First-principles data

We ran r²SCAN+rVV10 on HfO2:Ce (Pca2₁, Ce on 12.5% of cation sites) (σ = 0, Hf28Ce4O64 SQS (one configuration), homogeneous P reversal through P4_2/nmc) (remark: not checked against measurements) and found that its energy barrier for polarization reversal is 60.5 meV per formula unit, its energy difference between the reversed and initial states at fixed dopant positions is 3.5 meV per formula unit and its switched charge density along c divided by two (P_s) is 48.9 μC/cm².